Calculated properties

compound; functional; minimum interfacial distance [Å]; potential step due to the interface dipole [eV]
As2SO6(001) with a SrAg5(10-10) overlayer; r²SCAN+rVV10; 2.50; -1.02
ferroelectric orthorhombic HfO2(110) with a TmAu(110) overlayer; r²SCAN+rVV10; 2.12; 0.79